DFT results

At the DFT-HSE06 level, the complex formed by a N vacancy and an As dopant on a N site in GaN (charge 0, spin 1/2, about Cs symmetry, nucleus: N with 4 Ga at 1.92 to 1.97 Å, 4.7 Å from the atom with the most spin) shows an isotropic ¹⁴N hyperfine coupling a of 29.9 MHz, an axial ¹⁴N hyperfine coupling b (A∥ = a + 2b) of 3.80 MHz, a quadrupole coupling eQVzz/h of ¹⁴N of -0.15 MHz, a field-gradient asymmetry η of 0.64, a net spin on the atom (in its Voronoi cell) of 0.080 electrons and a net s spin on the atom (in its PAW sphere) of 0.010 electrons.
At the r2SCAN on HSE06 geometries level, the complex formed by a C dopant on a Si site and a C dopant on a N site in β-Si<sub>3</sub>N<sub>4</sub> (charge +2, spin 1/2, on the N site with 3 Si at a mean 1.73 Å, about Cs symmetry, nucleus: N with 1 C at 1.44 Å and 2 Si at 1.74 Å, 1.44 Å from the atom with the most spin) (remark: in a test radical the isotropic part was over 25% off the all-electron value) shows an isotropic ¹⁴N hyperfine coupling a of -2.07 MHz and an axial ¹⁴N hyperfine coupling b (A∥ = a + 2b) of 2.06 MHz.
At the PBEsol on HSE06 geometries level, a vacancy of Al next to interstitial H in wurtzite AlN (space group P63mc) (charge +1, spin 3/2, about Cs symmetry, nucleus: N with 4 Al at 1.89 Å, 2.88 Å from the atom with the most spin, mean of 2 alike) (remark: a state with opposed spins is lower; the ground state is unsure) shows an isotropic ¹⁴N hyperfine coupling a of 0.86 MHz, an axial ¹⁴N hyperfine coupling b (A∥ = a + 2b) of 1.12 MHz, a quadrupole coupling eQVzz/h of ¹⁴N of 0.33 MHz and a net spin on the atom (in its Voronoi cell) of 0.062 electrons.
At the r2SCAN on HSE06 geometries level, a Si vacancy in sinoite (Si<sub>2</sub>N<sub>2</sub>O) (charge +1, spin 1/2, about C1 symmetry, nucleus: N with 3 Si at 1.72 Å, 2.77 Å from the atom with the most spin) (remark: the state is in doubt; in a test radical the isotropic part was over 25% off the all-electron value) shows an isotropic ¹⁴N hyperfine coupling a of 0.25 MHz and an axial ¹⁴N hyperfine coupling b (A∥ = a + 2b) of 1.08 MHz.